When ordered ZnSe0.5Te0.5 (No. 156) is calculated with HSE06@PBE, the computed bandgap is 1.38 eV. In experiments on ZnSe0.5Te0.5 (alloy, F-43m), the band gap is 2.12 eV.